* bare HfN(100), recoil ejection of N from the surface, kick along the outward normal to the N atom, which has 5 N-Hf bonds to the surface and is outermost, 0.82 nm² cell at 0 K, one trajectory after a recoil of 9.171 eV: r2SCAN molecular dynamics kinetic energy of the N along the normal (at 4.86 fs) 8.43 eV, kinetic energy of the N along the normal (at 10.07 fs) 6.80 eV, kinetic energy of the N along the normal (at 14.99 fs) 5.04 eV, kinetic energy of the N along the normal (at 22.26 fs) 2.75 eV, kinetic energy of the N along the normal (at 32.68 fs) 1.23 eV, kinetic energy of the N along the normal (at 45.15 fs) 0.66 eV